* intermetallic Al3Sc (Pm-3m, No. 221), randomly distributed F interstitials, 2.9 defects per 100 lattice sites: DFT (PBEsol) (remark: the interstitials may not be on their most stable site) typical F–F NN distance 6.14 Å, typical dNN(F→Sc) 2.36 Å, typical dNN(F→Al) 1.85 Å, typical Sc–Sc NN distance 4.06 Å, typical dNN(Sc→Al) 2.84 Å, typical Al–Al NN distance 2.83 Å